Calculated properties

La2ZrN2S2 (I4/mmm) was studied in HSE06 hybrid DFT, where its computed Eg (direct) equals 1.63 eV.

O6 Pb2 Tc1 Ti1 (Pnc2) was studied in r2SCAN+U, where its computed Eg (direct) equals 1.56 eV.

Al2 I1 Li1 Te3 (Cm) was studied in HSEsol, where its computed Eg (direct) equals 2.65 eV, its mass density equals 4.21 g/cm^3 and its formation energy ΔEcp relative to the most competing phases equals 13 meV atom⁻¹.

Ba2 O6 Pb1 W1 (I4/m) was studied in HSE06 hybrid DFT, where its computed Eg (direct) equals 3.08 eV.

Within HSE06 hybrid DFT, h-LiMnBO3 is found to have a computed Eg (direct) of 4.17 eV.

Within PBE0, Ba2 C4 Mg1 O10 (P-1) is found to have a computed Eg (direct) of 5.80 eV and a mass density of 3.85 g/cm^3.

Na4Sn3S8 (P-4) was studied in HSE06 hybrid DFT, where its computed Eg (direct) equals 2.99 eV.

N1 O2 Tl1 (Cmc2_1) was studied in DFT (PBEsol), where its computed Eg (direct) equals 2.25 eV.

Co2UO6 (P-31m) was studied in HSE06 hybrid DFT, where its computed Eg (direct) equals 2.63 eV and its mass density equals 8.19 g/cm^3.

Sr2MnWO6 (P21/c) was studied in r2SCAN+U+rVV10, where its computed Eg (direct) equals 2.18 eV.

EuPO3 (P312) was studied in HSE06 hybrid DFT, where its computed Eg (direct) equals 3.18 eV.

Within HSE06 hybrid DFT, Sb1 Te2 Tl1 (R-3m) is found to have a computed Eg (direct) of 0.33 eV.

Within HSE06 hybrid DFT, Co1 Mn3 O8 Tl1 (Cm) is found to have a computed Eg (direct) of 1.59 eV.

Cs1 F3 Mg1 (P6_3/mmc) was studied in r2SCAN0, where its computed Eg (direct) equals 10.35 eV, its mass density equals 4.06 g/cm^3 and its formation energy ΔEcp relative to the most competing phases equals 22 meV atom⁻¹.

Cl2 Ni1 Se6 (P-1) was studied in HSE06 hybrid DFT, where its computed Eg (direct) equals 1.98 eV.

Ba2 La1 O6 Pa1 (Fm-3m) was studied in HSE06 hybrid DFT, where its computed Eg (direct) equals 5.02 eV.

RbBrCl2 (P6222) was studied in HSE06 hybrid DFT, where its computed Eg (direct) equals 4.06 eV.

Within HSEsol, RbAs (P212121) is found to have a computed Eg (direct) of 1.25 eV, a mass density of 3.95 g/cm^3 and a formation energy ΔEcp relative to the most competing phases of -38 meV atom⁻¹.

K1 Mg1 Sb1 (P4/nmm) was studied in HSE06 hybrid DFT, where its computed Eg (direct) equals 1.87 eV.

Within HSE06 hybrid DFT, Rb1 S2 Sb1 (P-1) is found to have a computed Eg (direct) of 2.72 eV.

Cd2 Hg1 O3 (C2) was studied in HSE06 hybrid DFT, where its computed Eg (direct) equals 1.32 eV.

Within HSE06 hybrid DFT, C1 Mn2 N2 S1 (P-6m2) is found to have a computed Eg (direct) of 3.16 eV.

Within HSE06 hybrid DFT, CsLi3S2 (C2/m) is found to have a computed Eg (direct) of 4.21 eV.

Ag1 C2 K1 O5 (C2/c) was studied in r2SCANh, where its computed Eg (direct) equals 4.34 eV, its mass density equals 3.17 g/cm^3 and its formation energy ΔEcp relative to the most competing phases equals 60 meV atom⁻¹.

Within HSE06 hybrid DFT, Ag2 Cl6 Pd1 (P-31m) is found to have a computed Eg (direct) of 1.32 eV.

Mg1 O4 Sc2 (Cmcm) was studied in HSE06 hybrid DFT, where its computed Eg (direct) equals 4.90 eV.

Within HSE06 hybrid DFT, Ba2 F6 Li1 Na1 (R-3) is found to have a computed Eg (direct) of 8.91 eV.

Within DFT (PBEsol), Ca5V4O9 (C2/m) is found to have a computed Eg (direct) of 0.80 eV.

Within HSE06 hybrid DFT, Cr1 Mg1 O4 (Cmcm) is found to have a computed Eg (direct) of 3.87 eV.

Within HSE06 hybrid DFT, I1 O1 Tl3 (P6_3/mmc) is found to have a computed Eg (direct) of 1.83 eV.

Cd1 Cu1 P1 S4 (Pna2_1) was studied in HSE06 hybrid DFT, where its computed Eg (direct) equals 2.71 eV.

K1 Mn1 Rh1 S3 (Cmcm) was studied in r2SCAN meta-GGA, where its computed Eg (direct) equals 0.17 eV.